zinc-blende gallium(III) arsenide, Er substituting for Ga, neutral charge state by PBEsol (partly with r²SCAN force constants) + T-matrix and Boltzmann transport (remark: the same calculation in r2SCAN missed its lab check; from a small supercell, whose images affect the defect strongly) -> critical defect concentration for a 10% drop in κ_L at 300 K 2.8e+18 per cm³, critical defect concentration for a 50% drop in κ_L at 300 K 8e+19 per cm³
wurtzite Al0.917Sc0.042Y0.042N, 180° domain wall, (11-20) wall plane, a-plane (armchair) inversion domain boundary, one random occupation of 240 lattice sites by r²SCAN+rVV10 (remark: not checked against measurements) -> domain wall formation energy (DWE) 254 mJ/m², mean ΔE_DW,mig (flat wall, single step) 280 mJ/m²
Cl-covered Si(001)-2×1, with one C atom just under the site, reaction SiH4(g) + Cl* → H* + SiH3Cl(g) (exchange with a surface group; the two bonds swap partners) at a surface Si atom, surface cell area 2.36 nm² by transition-state theory on r²SCAN+rVV10 (remark: not checked against measurements) -> log10 of the number of barrier crossings per second per free site from the gas at 1 Torr, 400 °C -8.2, log10 of the number of barrier crossings per second per free site from the gas at 1 Torr, 600 °C -5.7, log10 of the number of barrier crossings per second per free site from the gas at 1 Torr, 800 °C -4.1, log10 of the number of barrier crossings per second per free site from the gas at 1 Torr, 1000 °C -2.9
Ti (space group P63/mmc), F migration by the interstitial mechanism by r²SCAN+rVV10 on rescaled r²SCAN geometries (remark: not checked against measurements) -> 3D migration energy barrier E_m without zero-point correction 1.57 eV, 3D diffusion barrier with r2SCAN zero-point correction 1.56 eV
the reaction Ir(CH2CHCH2)* → Ir(CH2CHCH)* + H* on Al/Ir-terminated IrAl(110) by optB88-vdW//rev-vdW-DF2 (remark: the same calculation in rev-vdW-DF2 missed its lab check) -> transition-state energy relative to the adsorbed reactant 0.89 eV
reaction in which aqueous F⁻ cleaves the Si-H bond of SiH3-H, plus 3 explicit H2O, etchant conc. 1 M, proceeding associatively by r²SCAN-D4/SMD//B3LYP-D4 (remark: this method missed its lab check; the change with temperature is unreliable) -> log10 of the Eyring rate constant per bond (s⁻¹) at 80 °C and 1 M etchant -1.8
solid C17H45GeN3Si4 (SMILES CC(C)(C)C1=[N+]([Si](C)(C)C)[Ge-]([N]([Si](C)(C)C)[Si](C)(C)C)[N]1[Si](C)(C)C), molecular solid, space group: P21/c, formula units per primitive cell: 4 by r²SCAN+rVV10//rev-vdW-DF2 (remark: the same calculation in rev-vdW-DF2 missed its lab check on differences between like compounds) -> sublimation energy excluding zero-point and thermal contributions 132.5 kJ/mol, sublimation enthalpy at 298 K from the static energy with a −2RT correction 127.6 kJ/mol
pristine monoclinic HfO2(001), F atom (in F5W; bonded to W; one of 2 alike) of reacted WF6 (split into F5OW (with O from the slab, on Hf) and F (on Hf)), coverage = 0.95/nm2 by PBEsol ΔSCF on r²SCAN+rVV10 geometries (remark: not checked against measurements; the surface is metastable, as it has a lower form; other products may be lower; less sure, as electrons probably drifted into a level that the hole pulls down) -> E_B(F 1s) − E_B(F 1s, F bonded to W in WF6 gas) -1.07 eV
bare amorphous InGaZnO4 substrate, surface Ga atom (bonded to 3 O, and to N of the adsorbate; 1.9 Å below the adsorbate-free surface's top heavy atom) beside reacted ZrCp(NMe2)3 (split into C9H17N2Zr (on O and Zn) and C2H6N (on Ga)), coverage = 0.86/nm2 by PBEsol ΔSCF on r²SCAN+rVV10 geometries (remark: its lab check passed, but had no case like this; one small patch, and a learned potential made the glass; other products may be lower) -> binding energy offset of the gallium 2p3/2 photoemission peak from the substrate's own peak -0.19 eV
otherwise Cl-terminated Si(001)-(2×1), reaction SiH4(g) → SiH3* + H* (dissociative adsorption) at the two atoms of one dimer (bare Si and bare Si), surface cell area 2.36 nm² by rev-vdW-DF2//r²SCAN+rVV10 (remark: r2SCAN+rVV10 missed its lab check on barriers) -> activation barrier from the adsorbed state 0.30 eV, apparent barrier referenced to separated reactants -0.22 eV, reverse barrier height E_b,rev 1.96 eV
C54 TiSi2(001) / 4 atomic planes of Mo2N (fcc metal with ordered N in half of its octahedral holes)(001) / C54 TiSi2(001) junction, bottom → top, 7:8:7 in-plane cells, strain ε_max = 2%, twist between close-packed rows θ_12 = 14° and θ_23 = 14°, a < b < c by LAK + Landauer transport (remark: the same calculation in r2SCAN missed its lab check on sharp joins of pure metals; an idealized interface) -> area-specific resistance 4.26 fΩ m², ⟨R⟩, average electron reflection probability 69.4 %, areal Landauer conductance 0.1632 ×10¹⁵ S/m²
gaseous RuCl, name: ruthenium monochloride by CCSD(T)//ωB97X-D3(BJ) (remark: not checked against measurements; includes a large, rough spin-orbit shift; not a one-electron transition, so may not be a spectrum's first strong band) -> vertical first electron affinity 1.52 eV, anion vertical electron detachment energy (VEDE) 1.64 eV